formula & space group & case & functional & remark & result & experiment \\
\hline
MoVTe$_4$ & #187 & -0.75% equibiaxial strain in (0001) & PBEsol & - & density of states within about 0.2 eV of the Fermi energy 0.256 states/eV per atom; spin polarization P close to the Fermi level -20.92 %; max. atomic spin moment m$_s$ 0.983 μ_B & - \\
KNa$_2$SbI$_6$ & #83 & - & PBE & doubtful: the cell is unstable against strain in DFT & elastic stiffness constant C$_{11}$ 11.70 GPa; elastic stiffness constant C$_{12}$ 7.65 GPa; elastic stiffness constant C$_{13}$ 4.51 GPa; elastic stiffness constant C$_{33}$ 39.40 GPa; elastic stiffness constant C$_{44}$ -10.53 GPa & - \\
Ge$_2$As$_2$Te$_5$ & #164 & +1.2% equibiaxial strain in (0001) & rVV10 & - & a 4.278 angstrom; cell parameter along the c axis 16.70 angstrom; density ρ 5.856 g/cm3; average nearest-neighbour interatomic distance 2.976 angstrom; shortest As nearest-neighbour distance 2.907 angstrom; maximum first-shell bond length around arsenic 3.105 angstrom & unstrained Ge2As2Te5 (trigonal, P-3m1): a = 4.084, c = 17.01 Å, density 6.3 g/cm³ (X-ray density) \\
BaCdAs2O7 & P-1 & -1.5% biaxial strain in the (001) plane & PBEsol & - & energy relative to the unstrained structure 2.888 meV/atom; average of the two in-plane principal stresses (tension taken as positive) -1.971 GPa & - \\